First-principles data

the reaction MoBr2* → MoBr* + Br* on Mo(110) precovered with 23.2 B per nm², 1.12 nm² cell; r²SCAN+rVV10//rev-vdW-DF2 (remark: the same calculation in rev-vdW-DF2 missed its lab check on clean surfaces' barriers; no saddle, as the path falls straight to the products); E$_{max}$(proposed path) − E(adsorbed reactant) 0.01 eV; peak energy of the proposed pathway relative to the adsorbed products at infinite separation 0.45 eV